Computed values

DFT-PBEsol run on Y₂MnCo₃ in R3̄m, no. 166 finished: heat of formation = -0.16 eV atom⁻¹
MACE-MPA-0+D3(BJ) (machine-learned potential) run on Bi₂TeO₆ in Aea2, no. 41 finished: heat of formation = -1.43 eV atom⁻¹
WC run on ZrCuGe in I4/mmm, no. 139 (remark: doubtful: it includes the strain energy of another functional's geometry) finished: heat of formation = -0.66 eV atom⁻¹
MACE-MPA-0 (machine-learned potential) run on BiO₂ in I4₁/amd, no. 141 finished: heat of formation = -1.15 eV atom⁻¹
rev-vdW-DF2 run on Sn₂VSSe₅ in P3m1, no. 156 finished: heat of formation = -0.43 eV atom⁻¹
DFT (r2SCAN) run on Sc₂Y₂GaAs₅ in R3̄m, no. 166 finished: heat of formation = -1.29 eV atom⁻¹
hybrid DFT (HSE06) run on ZrIr2Co in P4/mmm finished: heat of formation = -0.50 eV atom⁻¹
N12 run on Nb₅W₄Cr in P4/mmm, no. 123 finished: heat of formation = -0.01 eV atom⁻¹
r2SCAN+rVV10 run on Ta4Ni3 in P6/mmm finished: heat of formation = -0.21 eV atom⁻¹
SevenNet-0 (machine-learned potential) run on AlRu₇ in P2/m, no. 10 finished: heat of formation = -0.03 eV atom⁻¹
SevenNet-l3i5 (machine-learned potential) run on ScAg₂O₄ in I4₁/a, no. 88 finished: heat of formation = -1.20 eV atom⁻¹
DFT-PBEsol run on rutile WO₂ in P4₂/mnm, no. 136 finished: heat of formation = -1.98 eV atom⁻¹ [lab value: WO2 (P21/c): formation enthalpy = -589.5 kJ/mol (298.15 K)]